[r²SCAN with HSE06 band edges] ZrSiO4 [I41/amd], N on O's site (remark: the host's gap may be too narrow; this method missed its lab check): acceptor ionization energy (0/-1) = 2.52 eV, transition level ε(0/-1) measured down from the CBM = 3.92 eV
[DD-RSH-CAM] ferroelectric lithium tantalate, interstitial Au atom (Au_i) (remark: a lower state may be missing; spin-orbit coupling matters here, and is left out; less sure for a partly filled d or f shell; the guest may have taken a host atom's site; this method missed its lab check): transition level ε(+3/+1) measured from the VBM = 2.69 eV, transition level ε(+3/+1) measured down from the CBM = 3.85 eV, transition level ε(+1/0) measured from the VBM = 5.88 eV, donor ionization energy (+1/0) = 0.66 eV
[r²SCAN+rVV10 with HSE06 band edges] 2H-MoSe2 [P63/mmc], Bi on Mo's site (remark: not converged with the cell's size; spin-orbit coupling matters here, and is left out; a charge may not be stable; this method missed its lab check): transition level ε(-1/-2) measured from the VBM = 1.15 eV, transition level ε(-1/-2) measured down from the CBM = 0.24 eV
[DFT-HSE06] silicon (Si), S-Sb pair (S_Si–Sb_Si), most favourable atomic arrangement for each defect charge: transition level ε(+1/0) measured from the VBM = 1.06 eV, pressure derivative of the (+1/0) level position above the valence-band maximum = -7 meV/GPa, pressure derivative of the (+1/0) level depth below the conduction-band minimum = -11 meV/GPa
[DFT-HSE06] Al8SbAs7 [F-43m], interstitial Cr, an ordered alloy (remark: a lower state may be missing; less sure for a partly filled d or f shell; a charge may not be stable; this method missed its lab check): transition level ε(+2/+1) measured from the VBM = 0.03 eV, transition level ε(+2/+1) measured down from the CBM = 1.63 eV
[G0W0 from r²SCAN + r²SCAN relaxation energies] luzonite Ga3AlAs4 [P-43m, No. 215], Ru replacing Al (Ru_Al), chemically ordered alloy (remark: less sure for a partly filled d or f shell; not converged with the cell's size; not checked against measurements): transition level ε(+1/0) measured from the VBM = 0.94 eV
[DD-r²SCAN] rutile tin dioxide, Y replacing Sn (Y_Sn), spin magnetic moments of 2 and 1 μB in charge states +1 and 0, respectively: transition level ε(+1/0) measured from the VBM = 0.96 eV, donor ionization energy (+1/0) = 3.03 eV
[DFT-HSE06] cubic aluminum phosphide, Gd replacing Al (Gd_Al) (remark: a charge may not be stable; 4f levels left out): transition level ε(+1/0) measured from the VBM = 0.23 eV, donor ionization energy (+1/0) = 2.05 eV
[DFT-HSE06] HfZrO4 [Cmmm], interstitial Pt (remark: a lower state may be missing; spin-orbit coupling matters here, and is left out; less sure for a partly filled d or f shell; the carriers may be the host's own; a charge may not be stable; the host's gap may be too narrow; this method missed its lab check): transition level ε(-2/-4) measured from the VBM = 4.91 eV, transition level ε(-2/-4) measured down from the CBM = 0.45 eV
[r²SCAN+rVV10] an adatom of Ti on free-standing monolayer TiS3 (remark: depends on the cell's size; such values missed their lab check): transition level ε(+2/+1) measured from the VBM = -0.37 eV, transition level ε(+2/+1) measured down from the CBM = 0.89 eV, vacuum-referenced (+2/+1) charge transition level = -5.96 eV
[r²SCAN+rVV10 with HSE06 band edges] rhombohedral bismuth telluride [R-3m, No. 166], interstitial N atom (N_i) (remark: a lower state may be missing; spin-orbit coupling matters here, and is left out; this method missed its lab check): acceptor ionization energy (0/-1) = 0.10 eV, transition level ε(0/-1) measured down from the CBM = 0.75 eV
[dielectric-dependent range-separated hybrid r²SCAN] Cl-on-Se substitutional defect in unsupported monolayer 2H-WSe2 subjected to 2% equibiaxial compression (remark: such values missed their lab check): transition level ε(+1/0) measured from the VBM = 1.65 eV, donor ionization energy (+1/0) = 1.01 eV, vacuum-referenced (+1/0) charge transition level = -4.05 eV, acceptor ionization energy (0/-1) = 2.15 eV, transition level ε(0/-1) measured down from the CBM = 0.51 eV, vacuum-referenced (0/-1) charge transition level = -3.55 eV
[G0W0 from r²SCAN + r²SCAN relaxation energies] cubic La2O3 [Ia-3], B on O's site (remark: r2SCAN misplaces the host's 4f levels; a charge may not be stable; the host's gap may be too narrow; not converged with the cell's size; not checked against measurements): transition level ε(+4/+3) measured from the VBM = 3.35 eV, transition level ε(-2/-3) measured from the VBM = 5.04 eV
[DFT-r2SCAN] indium phosphide (InP), P-Si pair (P_In–Si_In), most favourable atomic arrangement for each defect charge (remark: the pair may not be bound): transition level ε(+3/+2) measured from the VBM = 0.02 eV, pressure derivative of the (+3/+2) level position above the valence-band maximum = 4 meV/GPa, pressure derivative of the (+3/+2) level depth below the conduction-band minimum = 81 meV/GPa
[dielectric-dependent range-separated hybrid r²SCAN] Pd atom adsorbed on the surface of a freestanding 1T-SnSe2 monolayer (remark: the adatom has sunk in, nearly as a split interstitial; such values missed their lab check): transition level ε(+1/0) measured from the VBM = 0.88 eV, donor ionization energy (+1/0) = 1.48 eV, vacuum-referenced (+1/0) charge transition level = -6.17 eV
[DFT-HSE06] zirconia (ZrO2) [Pca21, No. 29], Li replacing Zr (Li_Zr) (remark: the host's gap may be too narrow): transition level ε(+2/+1) measured from the VBM = 0.96 eV, transition level ε(+2/+1) measured down from the CBM = 4.57 eV, transition level ε(+1/-1) measured from the VBM = 1.28 eV, transition level ε(+1/-1) measured down from the CBM = 4.25 eV
[DD-r²SCAN] alpha-Al2O3 [R-3c], N on O's site next to a vacancy of O, net spin 0 μB at charge +1 and 1 μB at charge 0: transition level ε(+1/0) measured from the VBM = 5.17 eV, donor ionization energy (+1/0) = 4.98 eV
[DD-RSH-CAM] Ga7AlAs8 (gallium aluminum arsenide) [F-43m, No. 216], Ir replacing Ga (Ir_Ga), chemically ordered alloy, 4a site, 4 As neighbors, mean bond length 2.46 Å (remark: spin-orbit coupling matters here, and is left out; less sure for a partly filled d or f shell; a charge may not be stable): transition level ε(+2/+1) measured from the VBM = 0.16 eV, transition level ε(+2/+1) measured down from the CBM = 1.55 eV, transition level ε(-1/-2) measured from the VBM = 1.54 eV, transition level ε(-1/-2) measured down from the CBM = 0.17 eV
[DFT-r2SCAN] gallium nitride (GaN), P-vacancy pair (P_N–Va_Ga), spin magnetic moments of 1 and 0 μB in charge states -2 and -3, respectively (remark: the same atoms are lower as another defect; one charge would lose its carrier to a band; this method missed its lab check): transition level ε(-2/-3) measured from the VBM = 2.44 eV, transition level ε(-2/-3) measured down from the CBM = -0.07 eV
[DFT-HSE06] rhombohedral bismuth selenide [R-3m, No. 166], interstitial C atom (C_i) (remark: a lower state may be missing; spin-orbit coupling matters here, and is left out; this method missed its lab check): transition level ε(+4/+3) measured from the VBM = 0.55 eV, transition level ε(+4/+3) measured down from the CBM = 0.29 eV
[DFT-HSE06] N-for-O substitution in amorphous Ga-Zn oxide with 1 Ga to every 1 Zn, arithmetic mean of 7 sites, each with 2 Ga and 1 Zn adjacent to the replaced O atom (remark: a learned potential made the glass; not checked against measurements, and a related check on crystals missed): transition level ε(+1/-1) measured from the VBM = 1.51 eV
[DD-r²SCAN] gallium arsenide (GaAs), Ga-Li pair (Ga_As–Li_i), most favourable atomic arrangement for each defect charge: acceptor ionization energy (0/-1) = 0.41 eV, pressure derivative of the (0/-1) level position above the valence-band maximum = 0 meV/GPa, pressure derivative of the (0/-1) level depth below the conduction-band minimum = 114 meV/GPa
[DD-r²SCAN] CuAu-type InGaAs2, Ag replacing Ga (Ag_Ga), ordered alloy, lowest-energy configuration for each charge state (remark: not checked against measurements): transition level ε(-1/-2) measured from the VBM = 0.52 eV, pressure derivative of the (-1/-2) level position above the valence-band maximum = 13 meV/GPa, pressure derivative of the (-1/-2) level depth below the conduction-band minimum = 86 meV/GPa
[r²SCAN with HSE06 band edges] cubic yttrium oxide [Ia-3, No. 206], interstitial Co atom (Co_i) (remark: a lower state may be missing; less sure for a partly filled d or f shell; an unsure finite-size correction; the host's gap may be too narrow): transition level ε(+3/+2) measured from the VBM = 1.10 eV, transition level ε(+3/+2) measured down from the CBM = 4.55 eV
[r²SCAN with HSE06 band edges] MgZn7Se8 (magnesium zinc selenide) [F-43m, No. 216], P replacing Zn (P_Zn), ordered alloy, 24g site, 4 Se neighbours at a mean 2.46 Å (remark: a charge may not be stable; the host's gap may be too narrow): transition level ε(+2/+1) measured from the VBM = 0.38 eV, transition level ε(+2/+1) measured down from the CBM = 2.12 eV
[DD-RSH-CAM] trigonal lithium niobate, Y replacing Nb (Y_Nb): transition level ε(0/-2) measured from the VBM = 2.26 eV, transition level ε(0/-2) measured down from the CBM = 3.94 eV
[r²SCAN+rVV10 + spin-orbit coupling] OH on Se's site in free-standing monolayer GeSe (puckered) (remark: such values missed their lab check): transition level ε(+1/-1) measured from the VBM = 0.60 eV, transition level ε(+1/-1) measured down from the CBM = 0.97 eV, vacuum-referenced (+1/-1) charge transition level = -4.37 eV
[DFT-r2SCAN] 4H-silicon carbide, B-Ga pair (B_Si–Ga_Si), most favourable atomic arrangement for each defect charge (remark: the pair may not be bound; not checked against measurements): transition level ε(-1/-2) measured from the VBM = 0.81 eV, pressure derivative of the (-1/-2) level position above the valence-band maximum = 3 meV/GPa, pressure derivative of the (-1/-2) level depth below the conduction-band minimum = -1 meV/GPa
[HISS] β-Si3N4 [P63/m], interstitial O next to interstitial O, net spin 0 μB at charge 0 and 1 μB at charge -1, in a metastable form at charge 0 (remark: this method missed its lab check): acceptor ionization energy (0/-1) = 2.07 eV, transition level ε(0/-1) measured down from the CBM = 4.56 eV
[DD-RSH-CAM] sinoite (disilicon dinitride oxide), Bi replacing Si (Bi_Si) (remark: spin-orbit coupling matters here, and is left out; the host's gap may be too wide; this method missed its lab check): transition level ε(-1/-3) measured from the VBM = 6.82 eV, transition level ε(-1/-3) measured down from the CBM = 1.31 eV
[rev-vdW-DF2] substitutional Ti on the Mo site next to Te vacancy in freestanding 2H-MoTe2 monolayer (remark: such values missed their lab check): transition level ε(+2/+1) measured from the VBM = -0.52 eV, transition level ε(+2/+1) measured down from the CBM = 1.63 eV, vacuum-referenced (+2/+1) charge transition level = -5.60 eV, transition level ε(+1/0) measured from the VBM = 0.06 eV, donor ionization energy (+1/0) = 1.05 eV
[DFT-HSE06] wurtzite AlN [P63mc], C on N's site next to Ca on Al's site, in its lowest form at each charge (remark: the pair may not be bound; not checked against measurements): transition level ε(-1/-2) measured from the VBM = 3.28 eV, pressure derivative of the (-1/-2) level position above the valence-band maximum = 8 meV/GPa, pressure derivative of the (-1/-2) level depth below the conduction-band minimum = 36 meV/GPa